Computed values

compound	symmetry	case	functional	remark	result
rutile stannic oxide	-	S substitutional on O, defect charge of 0	r²SCAN	such values missed their lab check	mean initial-state O 1s binding energy shift from the pristine crystal for 2 atoms at 2.8 Å from the defect centre, 3rd highest in value of 3 inequivalent sets there -0.17 eV; O 1s binding-energy shift from the defect-free crystal in the initial-state approximation (average of 2 atoms 2.8 Å from the defect center, 2nd highest shift of 3 distinct groups at that distance) -0.12 eV; oxygen 1s initial-state core-level shift (CLS) in binding energy with respect to the pristine crystal, for the one atom with the highest value among 3 inequivalent types 2.8 Å from the center of the defect -0.02 eV; average initial-state O 1s core-level shift (CLS, binding-energy scale) from pristine bulk for 2 atoms in the shell 3.1 Å from the defect center, lower in value of the shell's 2 environments 0.02 eV; initial-state O 1s core-level shift (CLS, binding-energy scale) from pristine bulk for one atom in the shell 3.1 Å from the defect center, higher in value of the shell's 2 site classes 0.08 eV; initial-state chemical shift of the O 1s binding energy with respect to the defect-free host, averaged over 2 atoms located 3.2 Å from the center of the defect -0.08 eV
dissociation step *CH₂C(O)CC(C)O → *CH₂C(C)O + *CCO on the (110) facet of Mo	-	-	optB88-vdW//rev-vdW-DF2	not checked against measurements	reaction energy for separately adsorbed reactants and products -0.44 eV
NiSi	Pnma	interstitial Cl, Cl takes a site of Si and pushes that atom out, under 1 bar of Cl2, if no compound forms	PBEsol on rescaled r2SCAN geometries	not checked against measurements; the small cell strains the interstitial, raising its energy	log₁₀ solubility of Cl (Cl/host atomic ratio) at 100 °C -66.2; log₁₀ solubility of Cl (Cl/host atomic ratio) at 400 °C -38.7; log₁₀ solubility of Cl (Cl/host atomic ratio) at 800 °C -25.8
silicon-rich amorphous SiN:H network in which H makes up 13% of the atoms (Si₅₂N₅₆H₁₆ cell)	-	reaction Si-H + H2O → Si-OH + H2 of one molecule with one Si-H bond, one site selected as typical, initial bond length 1.48 Å, attacked Si linked to 1 H and 3 N, leaving-group H to 1 Si	PBE0-D3(BJ) on r2SCAN+rVV10 geometries	the same calculation in r2SCAN+rVV10 missed its lab check on reaction energies; the glass is a bond-switching model	final-state energy relative to the free reactant molecule and pristine glass (by-product in the gas phase, negative if exoergic) -1.11 eV
amorphous In-Ga-Zn oxide (In:Ga:Zn = 5:1:6)	-	Zn atom (bonded to 4 O; 3.77 Å from the defect) at an O vacancy (charge 0; the missing O was bonded to 2 In and 2 Zn; nearest metals Zn at 1.7 Å, In at 1.8 Å, In at 2.0 Å, Zn at 2.4 Å and Zn at 3.1 Å)	r²SCAN	not checked against measurements; a learned potential made the glass; with the core hole its sign may differ	initial-state Zn 1s binding energy relative to the average for zinc in the defect-free film -0.66 eV; initial-state ΔBE(Zn 1s) vs. the same atom without the defect 0.02 eV
H-covered 4H-SiC(000-1)	-	reaction SiH2(g) + H* → SiH3* (insertion in a surface bond) at a surface C atom, 0.98 nm² cell	transition-state theory on rev-vdW-DF2//r2SCAN+rVV10	not checked against measurements; a structure isn't fully relaxed	log10 of the rate in s⁻¹ per unoccupied site for gas-phase reactant at 1 Torr crossing the barrier at 1100 °C 2.6; log10 of the rate in s⁻¹ per unoccupied site for gas-phase reactant at 1 Torr crossing the barrier at 1350 °C 2.7; log10 of the rate in s⁻¹ per unoccupied site for gas-phase reactant at 1 Torr crossing the barrier at 1600 °C 2.8
gaseous NbMe5	-	name: pentamethylniobium	binary-encounter-Bethe (BEB) theory on Hartree-Fock orbitals with an ωB97M-V threshold	not checked against measurements; Hartree-Fock's electronic state may differ from DFT's	total electron-impact ionization cross section Q_ion(70 eV) 20.6 Å²; total electron-impact ionization cross section Q_ion(100 eV) 19.9 Å²; total electron-impact ionization cross section Q_ion(200 eV) 15.6 Å²; total electron-impact ionization cross section Q_ion(500 eV) 9.02 Å²; total electron-impact ionization cross section Q_ion(1000 eV) 5.44 Å²
the reaction Ti(CH3)(Cp)* → Ti(Cp)* + CH3* on Si-terminated C49-TiSi2(021) (axes a < c < b)	-	-	RPBE//rev-vdW-DF2	this method puts whole depositions too far uphill	reaction energy for separately adsorbed reactants and products -1.33 eV